{"compound": "La3ScMg4", "space_group": "P4/mmm", "method": "r²SCAN", "magnetic moment [μB/atom]": 0.07}
{"compound": "HfZrMnCo", "space_group": "F-43m", "method": "r²SCAN", "interband ε2 (3 eV)": 22, "interband ε2 (5 eV)": 11}